{"compound": "orthorhombic V2W3O12", "space_group": "Pbcn", "system": "(100)-oriented surface, on: cation", "method": "DFT (r2SCAN)", "adsorption energy E_ads of CO on a surface metal or metalloid cation [eV]": -0.82, "adsorption energy E_ads of H2O on a surface metal or metalloid cation [eV]": -1.07, "E_ads(CO) − E_ads(H2O) on a metal or metalloid ion [eV]": 0.25}
{"compound": "orthorhombic Mg3Nb2O8", "space_group": "Cmce", "method": "hybrid DFT (HSE06)", "theoretical direct band gap [eV]": 6.18, "theoretical E_g^SOC [eV]": 6.11}
{"compound": "triclinic La5Sc3Ti3O18", "space_group": "P-1", "system": "(1-10)-oriented surface", "method": "DFT (r2SCAN)", "surface formation energy [J m-2]": 1.25}
{"compound": "ErCuO2", "space_group": "P63/mmc", "method": "hybrid DFT (HSE06)", "remark": "4f levels left out", "theoretical E_gap [eV]": 3.99}
{"compound": "hexagonal Ca3SnO", "space_group": "P63/mmc", "method": "hybrid DFT (HSE06)", "net spin moment [μB per atom]": 0.00}
{"compound": "orthorhombic YMgAlSiO6", "space_group": "Ibca", "method": "hybrid DFT (HSE06)", "theoretical E_gap [eV]": 6.47}
{"compound": "SrHf7N8", "space_group": "Fm-3m", "method": "DFT (r2SCAN)", "E_f [eV atom⁻¹]": -1.74}
{"compound": "rhombohedral BiSb3Te6", "space_group": "R-3m", "system": "(0001)-oriented surface", "method": "band alignment in G0W0 (on r2SCAN's bands)", "quasiparticle ionisation energy (IE) from G_0W_0 [eV]": 5.36, "G0W0 electron affinity of the most stable surface [eV]": 4.74}